| crystal | symmetry | system | functional | mean electron mass [electron masses] |
|---|---|---|---|---|
| TiSiC2 | P6_3mc | under biaxial strain of -3% in the (0001) plane, other dimensions fixed | r2SCAN | 0.34 |